Na3Sc2PaS6 (sodium scandium protactinium sulfide) (C2/m)
functional: HSE06
computed Eg: 0.00 eV